Computed values

r2SCAN meta-GGA run on Mg2TiVWN5 [P63mc] finished: average volume per atom = 9.5 Å³/atom
a learned potential, harmonic, on a structure that the potential relaxed and DFT didn't run on NaMg5CdInO8 [Immm] finished: lowest Γ-point optical phonon frequency from a machine-learned potential (negative if imaginary) = 128 cm⁻¹, highest zone-centre mode wavenumber from an ML force field neglecting LO/TO splitting = 621 cm⁻¹, lowest phonon frequency at cell-doubling wavevectors from a machine-learning potential (negative if imaginary) = 105 cm⁻¹, MLIP minimum phonon frequency ω_min (negative if imaginary, otherwise 0) = 0 cm⁻¹, maximum phonon frequency (machine-learning potential) = 700 cm⁻¹, average vibrational frequency calculated with a machine-learned force field = 343 cm⁻¹
r²SCAN+U run on delafossite CuGaO2 [No. 166], temperature: 300 finished: largest principal value of the r2SCAN+U BTE lattice thermal conductivity tensor at 300 K = 39.97 W/(m·K), orientation-averaged κph at 300 K with all elements monoisotopic (Boltzmann transport, r2SCAN with a Hubbard U correction) = 29.45 W/(m·K), r2SCAN+U BTE 4ph share of heat-carrying phonon scattering at T = 300 K = 14.0 %, r2SCAN+U BTE phonon MFP at 50% thermal conductivity accumulation at 300 K = 117.5 nm, BTE-calculated LTC along the a axis at 300 K using r2SCAN+U = 23.45 W/(m·K), r2SCAN+U phonon thermal conductivity in the b direction at 300 K from the Boltzmann transport equation = 23.45 W/(m·K)
r²SCAN+rVV10 run on ordered W0.5Mo0.5TeS [No. 51] finished: a-axis lattice thermal conductivity at 300 K (r2SCAN, phonon BTE) = 2.38 W/(m·K), component of the lattice thermal conductivity tensor along b at 300 K (DFT-r2SCAN, BTE) = 40.51 W/(m·K), c-axis phonon thermal conductivity κph at T = 300 K (Boltzmann transport equation, r²SCAN meta-GGA) = 33.40 W/(m·K), phonon mean free path at 50% cumulative lattice thermal conductivity at 300 K (BTE, r2SCAN) = 144.7 nm, Tr(κL)/3 of the isotopically pure material at 300 K (BTE, r2SCAN functional) = 27.06 W/(m·K), r2SCAN BTE 4ph share of heat-carrying phonon scattering at T = 300 K = 2.0 %